DFT results

Q: What does PBE0-D3(BJ) give for the gas-phase reaction Ag(dmp) → Ag + dmp (dmp: 3-dimethylaminopropyl)?
A: The initial-state Ag-C bond length for the ligand that is lost is 2.126 Å, the initial-state Ag-N bond length for the ligand that is lost is 2.732 Å, the overall Wiberg-Mayer bond order between the leaving ligand and the rest of the complex is 0.91, the q_Bader(LG), reactant (LG = leaving group) is -0.22 e and the De to unrelaxed fragments is 202 kJ/mol.